Simulation summary

We ran r2SCAN+rVV10 on BaMgAs2 (space group Fmm2) and found that its minimum As–As interatomic distance is 2.47 Å, its nearest-neighbour Mg–As distance is 2.66 Å and its nearest-neighbour Ba–As distance is 3.33 Å.